r²SCAN gives the ThSi2-type BaGe₂ (110) surface (thickness t = 8.4 Å) an average DOS within approximately ±0.2 eV of the Fermi level of 0.394 states/eV per atom. GGA-PBE gives a (001) film of In (about 14 Å thick) an average DOS within approximately ±0.2 eV of the Fermi level of 0.482 states/eV per atom. GGA-PBE predicts that the orthorhombic Ni₃GeSi₂ (001) surface (space group Pmmn, No. 59) (thickness t = 14.3 Å) has an average DOS within approximately ±0.2 eV of the Fermi level of 0.241 states/eV per atom. LDA predicts that an ultrathin sheet of monoclinic WReS₄ (space group C2/m, No. 12) (2-layer slab) has an average DOS within approximately ±0.2 eV of the Fermi level of 0.480 states/eV per atom. GGA-PBE predicts that the rhombohedral Au₂CuSn₃ (112̄0) surface (space group R3̄c, No. 167) (thickness t = 7.4 Å) (remark: doubtful) has an average DOS within approximately ±0.2 eV of the Fermi level of 0.579 states/eV per atom. r²SCAN gives trigonal In₃NPAs (space group P3m1, No. 156) an average DOS within approximately ±0.2 eV of the Fermi level of 0.093 states/eV per atom. LDA predicts that the tetragonal WNi (110) surface (space group P4/mmm, No. 123) (thickness t = 3.7 Å) has an average DOS within approximately ±0.2 eV of the Fermi level of 1.321 states/eV per atom. r²SCAN predicts that the hexagonal close-packed Mn (0001) surface (thickness t = 16.1 Å) (remark: doubtful) has an average DOS within approximately ±0.2 eV of the Fermi level of 1.065 states/eV per atom. GGA-PBE gives monoclinic YCBr (space group C2/m, No. 12) an average DOS within approximately ±0.2 eV of the Fermi level of 0.276 states/eV per atom. RPBE gives the orthorhombic TiSe (100) surface (space group Pnma, No. 62) (thickness t = 16.0 Å) (remark: doubtful: the cells may differ in a second way, such as a distortion that only some of them made, so their differences needn't come from the stated change) an average DOS within approximately ±0.2 eV of the Fermi level of 0.818 states/eV per atom. optB86b-vdW predicts that an ultrathin sheet of hexagonal TaSe₂ (space group P6₃/mmc, No. 194) (4-layer slab) has an average DOS within approximately ±0.2 eV of the Fermi level of 0.793 states/eV per atom. PBE+D3(BJ) gives a sheet of CuGaSTe (space group Pm) (1 layer) an average DOS within approximately ±0.2 eV of the Fermi level of 0.426 states/eV per atom. WC predicts that the monoclinic TiTaSi₄ (110) surface (space group C2/m, No. 12) (thickness t = 3.4 Å) has an average DOS within approximately ±0.2 eV of the Fermi level of 0.864 states/eV per atom. GGA-PBE predicts that the monoclinic Rh₃Te₄ (001) surface (space group C2/m, No. 12) (thickness t = 11.9 Å) has an average DOS within approximately ±0.2 eV of the Fermi level of 0.828 states/eV per atom. PBE+D3(BJ) predicts that an ultrathin sheet of monoclinic NbWSe₄ (space group C2/m, No. 12) (2-layer slab) has an average DOS within approximately ±0.2 eV of the Fermi level of 0.549 states/eV per atom. LDA predicts that the (100) surface of Co2ZrSi2 (space group I4/mmm) (5.6 Å film) has an average DOS within approximately ±0.2 eV of the Fermi level of 1.056 states/eV per atom. GGA-PBEsol gives a (100) thin film of ordered Mg₀.₅Zn₀.₅ (~8 Å slab cut parallel to {11-20} of the hexagonal parent structure, with In occupying the outermost Mg sites) an average DOS within approximately ±0.2 eV of the Fermi level of 0.342 states/eV per atom. GGA-PBE gives GdCuAs2 (space group P4/nmm) an average DOS within approximately ±0.2 eV of the Fermi level of 0.266 states/eV per atom and a maximum spin magnetic moment on a single atom of 6.923 Bohr magnetons. RPBE gives CoNiAl2 (space group P4/mmm) an average DOS within approximately ±0.2 eV of the Fermi level of 0.587 states/eV per atom. r²SCAN predicts that FeB-type YPt has an average DOS within approximately ±0.2 eV of the Fermi level of 0.535 states/eV per atom. PW91 gives the orthorhombic SnC (001) surface (space group Pnnm, No. 58) (thickness t = 7.1 Å) an average DOS within approximately ±0.2 eV of the Fermi level of 0.254 states/eV per atom. r²SCAN predicts that orthorhombic ordered Zr₀.₅Ti₀.₅Si (space group Pmc2₁, No. 26) has an average DOS within approximately ±0.2 eV of the Fermi level of 0.271 states/eV per atom. GGA-PBEsol predicts that a (001) thin film of Al (ca. 10 Å thick, outermost aluminum exchanged for nickel) (remark: doubtful) has an average DOS within approximately ±0.2 eV of the Fermi level of 0.497 states/eV per atom. GGA-PBEsol gives the (10-10) surface of NbCrGe (space group P-62m) (11.6 Å film) (remark: doubtful) an average DOS within approximately ±0.2 eV of the Fermi level of 0.826 states/eV per atom.